Calculated properties

DD-PBE0 on HSE06 geometries predicts that the point defect Rh_Ga in α-GaN (charge -1, spin 3/2, about C3v symmetry, nucleus: N with 3 Ga at 1.90 Å and 1 Rh at 2.13 Å, 2.13 Å from the atom with the most spin, mean of 4 alike) has a ¹⁴N Fermi contact hyperfine constant of 7.80 MHz, an axial part b of the ¹⁴N hyperfine interaction (A∥ = a_iso + 2b) of 1.79 MHz, an e²Qq/h (¹⁴N) of -0.48 MHz and a N↑ − N↓ in the atom's Voronoi cell of 0.168 electrons.
r²SCAN on HSE06 geometries predicts that a nearest-neighbor Ca_Al–S_N pair in wurtzite AlN (charge +1, spin 1/2, about Cs symmetry, nucleus: N with 3 Al at 1.83 to 1.85 Å and 1 Ca at 2.16 Å, 3.78 Å from the atom with the most spin, mean of 2 alike) (remark: in a test radical the isotropic part was over 25% off the all-electron value) has a ¹⁴N Fermi contact hyperfine constant of 2.03 MHz and an axial part b of the ¹⁴N hyperfine interaction (A∥ = a_iso + 2b) of 2.23 MHz.
PBEsol on HSE06 geometries predicts that a nearest-neighbor B_N–Be_B pair in h-BN (at the measured lattice, charge 0, spin 1/2, about Cs symmetry, nucleus: N with 3 B at 1.45 to 1.47 Å, 2.51 Å from the atom with the most spin, mean of 2 alike) has a ¹⁴N Fermi contact hyperfine constant of -0.15 MHz, an axial part b of the ¹⁴N hyperfine interaction (A∥ = a_iso + 2b) of 1.02 MHz and a N↑ − N↓ in the atom's Voronoi cell of 0.017 electrons.